DFT results

Cr2 Mo4 Nb3 [P-3m1, No. 164], constrained to the Nb3W2Mo4 lattice by r²SCAN-L (remark: doubtful) => electronic density of states near the Fermi level (within about 0.2 eV) 0.703 states/eV per atom
Sc3InS6 [Cmc21] by HSE => theoretical Eg 2.66 eV